| Compound | Symmetry | System | Theory | Lowest zone-centre optic mode frequency (negative when imaginary) [1/cm] |
|---|---|---|---|---|
| lead oxide (PbO) | No. 62 | external pressure of 1 GPa | DFT-LDA | 19.42 |
| palladium nickel fluoride (PdNiF₆) | No. 148 | shear strain of +0.75% between the [0001] and [11-20] directions | DFT (PBEsol) | 151.4 |